compound & symmetry & case & theory & result \\
\hline
NbMoSe$_{4}$ & P$\bar{6}$m2 & $\mathrm{W_{Mo}}$ defect, 1 in every 4 substituted & rev-vdW-DF2 & electronic density of states near the Fermi level (within about 0.4 eV) 0.406 states/eV per atom \\
Si$_{5}$C$_{4}$Ge & Cm & - & DFT (LDA) & electronic density of states near the Fermi level (within about 0.4 eV) 0.094 states/eV per atom \\
WTiMoS$_{6}$ & P3m1 & $\mathrm{As_{S}}$ defect (site 5 of 6), As doping level: 16.7% & r²SCAN+D3(BJ) & electronic density of states near the Fermi level (within about 0.4 eV) 0.474 states/eV per atom \\
Ti$_{3}$NbAl$_{2}$C$_{2}$ & P3m1 & - & rSCAN & electronic density of states near the Fermi level (within about 0.4 eV) 0.354 states/eV per atom \\
WGe2SiO8 & Immm & neutral W-on-Ge antisite, 24-atom cell & DFT-PBE & electronic density of states near the Fermi level (within about 0.4 eV) 0.293 states/eV per atom \\
CsCl-type PdIn & - & $\mathrm{Ag_{In}}$ defect, 1 in every 16 substituted & WC & electronic density of states near the Fermi level (within about 0.4 eV) 0.338 states/eV per atom \\
PtNiCuAl$_{2}$ & P3m1 & - & DFT-PBEsol & electronic density of states near the Fermi level (within about 0.4 eV) 0.448 states/eV per atom \\
GaAlNAs & Pmm2 & C substituting for N, 12.5% C & DFT-PBE & electronic density of states near the Fermi level (within about 0.4 eV) 0.174 states/eV per atom \\
SmBCO & Pmmm & Li_Cu (5-fold site), 16.7% Li & DFT-PBEsol & electronic density of states near the Fermi level (within about 0.4 eV) 0.640 states/eV per atom; near-E$_{F}$ spin polarization 54.65 %; total spin moment m$_{s}$ of the cell 9.292 μ_B; maximum site-projected spin moment 4.854 μ_B \\
Hf$_{3}$SnSe$_{8}$ & P$\bar{3}$m1 & neutral $\mathrm{V_{Se}}$ defect (next to 3 Hf), calculated in a cell of 36 atoms & optB88-vdW & electronic density of states near the Fermi level (within about 0.4 eV) 0.135 states/eV per atom \\
Fe3Co2Ni & P4/mmm & Cu substituting for Fe (8-fold site), under -3% of biaxial strain in the (001) plane, 16.7% Cu & revPBE & electronic density of states near the Fermi level (within about 0.4 eV) 0.914 states/eV per atom; near-E$_{F}$ spin polarization -61.83 %; total spin moment m$_{s}$ of the cell 21.72 μ_B; maximum site-projected spin moment 2.805 μ_B \\
1T-TaS$_{2}$ & P$\bar{3}$m1 & $\mathrm{Sc_{Ta}}$ defect, Sc doping level: 25% & DFT-r2SCAN & electronic density of states near the Fermi level (within about 0.4 eV) 0.327 states/eV per atom \\